DFT results

Compound; Space group; System; Theory; Remark; Result
Au3Ag8(1 0 0) surface; C2/m, No. 12; 4.4 Å thick layer; AM05; doubtful: it includes the strain energy of another functional's geometry; specific surface energy 1.35 J/m^2
ordered Cs0.5Rb1.5CdSn; Pm, No. 6; -; hybrid DFT (HSE06); doubtful: it includes the strain energy of another functional's geometry; formation energy -0.21 eV/atom